Computed values

We ran HISS + transition-state theory with r2SCAN prefactors on V_O defect in amorphous In-Ga-Zn oxide, In/Ga/Zn = 10/1/1 (remark: a learned potential made the glass; not checked against measurements) and found that its sample-to-sample standard deviation of the diffusion activation energy, charge +2, 100–400 °C is 0.16 eV.